According to HSE06 on r2SCAN geometries, a Zn atom (bonded to 4 O; 3.28 Å from the defect) at interstitial H (charge -1; as a hydroxyl; nearest metals Zn at 2.6 Å, In at 2.7 Å, In at 2.7 Å, In at 2.8 Å and Zn at 3.0 Å) in amorphous multicomponent oxide with In, Ga and Zn cations in a mole ratio of 2:1:2 (remark: such values missed their lab check; a learned potential made the glass; metals trap two of the electrons, and in HSE06 such forms are almost never as stable as charge +1; includes a lasting rearrangement of the glass) has a ⁶⁷Zn NQCC (C_Q) of 31.9 MHz.

According to r2SCAN+rVV10, the reaction Ru(tmm)(CO)3 → Ru(tmm)(CO)2* + CO (Ru(tmm)(CO)3 = tricarbonyl(trimethylenemethane)ruthenium) at a full inhibitor layer of butyltrihydroxysilane (bound by Si(nBu)(OH)3 → SiC4H11O3* + H*; 2.8 per nm²) on model SiOCH: methylated a-SiO2, 2.8 Si-CH3 nm⁻², 1.4 OH nm⁻² (1.45 nm² cell) (remark: a surface atom is drawn up, over an unknown barrier; an unconfirmed saddle; one patch of a glass that a learned potential made; the slab may have a lower form) has a Bader partial charge on the reacting O atom in the transition-state structure of -1.68 e, a Bader partial charge on the reacting Ru atom in the transition-state structure of 0.83 e and a Bader partial charge on the reacting C atom in the transition-state structure of 1.18 e.

According to transition-state theory on RPBE with r2SCAN+rVV10's prefactor, a single Cu adatom on Cu(100) with 25% of the surface-layer atoms replaced by Pd (remark: not checked against measurements; the added element's arrangement is assumed) has a hop frequency per pathway in the easiest direction at 25 °C of 9100 s⁻¹, a hop frequency per pathway in the easiest direction at 100 °C of 490000 s⁻¹, a hop frequency per pathway in the easiest direction at 250 °C of 4.6e+07 s⁻¹ and a hop frequency per pathway in the easiest direction at 400 °C of 5.7e+08 s⁻¹.

At the rev-vdW-DF2 level, a stepped Ir(211) slab with one Co-for-Ir substitution in its topmost atomic plane shows a h_Co above the clean-surface top atomic plane of -0.09 Å, a distance of Co from the ideal lattice position of 0.10 Å, a nearest-neighbor Co–Ir distance of 2.53 Å, a q_Bader(Co) of 0.36 e, a change in the slab's magnetic moment of 1.9 μB and a maximum displacement of the host atoms of 0.03 Å.

At the non-spin-polarized r2SCAN+rVV10//rev-vdW-DF2 in VASP level, the reaction AlH(CH3)2Cl* + Rh(CO)2* → Al(CH3)2Cl* + RhH(CO)2* on RhAl(110) (remark: the same calculation in rev-vdW-DF2 missed its lab check; these minima needn't be the lowest) shows an intrinsic forward barrier from the minimum immediately before the transition state of 0.597 eV and a reverse barrier from the local minimum just after the transition state of 0.587 eV.

According to transition-state theory on rev-vdW-DF2//r2SCAN+rVV10, the reaction NH2* + benzotriazole → C6H4N3* + NH3 on amorphous Si3N4 with 4.3 NH2 and 4.3 NH per nm² (1.16 nm² cell, gas at 10 Pa) (remark: this method missed its lab check on sticking probabilities; its edge-sharing tetrahedra may be unusually reactive; one patch of a glass that a learned potential made; the saddle may be that of another motion; the slab has a lower form) has a log10(r_net / s⁻¹) per site at 150 °C, competing reactions neglected of -2.4, a log10(r_net / s⁻¹) per site at 250 °C, competing reactions neglected of -2.0, a log10(r_net / s⁻¹) per site at 350 °C, competing reactions neglected of -1.7 and a log10(r_net / s⁻¹) per site at 450 °C, competing reactions neglected of -1.4.

According to r2SCAN ΔSCF on r2SCAN+rVV10 geometries, a surface W atom (bonded to O and 10 W; 1.2 Å below the surface's top heavy atom; one of 8 alike) of W(110), with half a layer of O in threefold hollows (2×1) (remark: its lab check passed, but had no case like this) has a W 4f7/2 binding energy (referenced to the Fermi level, calibrated to one measured line) of 31.50 eV, a W 4f7/2 core-level shift with respect to the substrate line of 0.11 eV, a W 4f7/2 XPS shift due to initial-state effects, measured from the substrate's own peak of 0.26 eV and a W 4f7/2 core-level shift from the substrate line (final-state part only) of -0.15 eV.

At the LAK on r2SCAN geometries level, the metal atom (of those within 4 Å) whose 1s level changes most at an O vacancy (charge +2) in low-density non-crystalline InGaZnO4 (mass density 5.53 g/cm³) (remark: such values missed their lab check, which had only other elements; a learned potential made the glass; some sites include a lasting rearrangement of the glass) shows a site-averaged magnitude of C_Q for ¹¹⁵In (14 sites with In in that position) of 296 MHz, a ¹¹⁵In C_Q magnitude (min. of 14 In sites) of 158 MHz, a magnitude of the ¹¹⁵In NQCC C_Q, highest of 14 In-occupied sites of 446 MHz, a ¹¹⁵In NQCC (C_Q) magnitude scatter (1σ, N = 14 In sites) of 80 MHz, an average magnitude of C_Q = e²qQ/h for ¹¹⁵In over the 7 sites with In–O coordination number 4 of 307 MHz and an average magnitude of C_Q = e²qQ/h for ¹¹⁵In over the 6 sites with In–O coordination number 5 of 285 MHz.